monoclinic Pb3ZnS2Se2 in No. 8 by DFT (LDA) => lowest optical-branch frequency at the BZ center (negative for an imaginary mode) -25.73 cm⁻¹
trigonal Ti4Al2CN in No. 164 by DFT-PBEsol => DOS within ~0.2 eV of EF 0.439 states/eV per atom
tetragonal Ba2TiSnO6 in No. 123 by LAK (remark: doubtful: it includes the strain energy of another functional's geometry) => E_f -3.0 eV per atom
CdI2-type HfSe2 by B3LYP => calculated E_gap 1.5 eV [measured: band gap = 1.1 eV]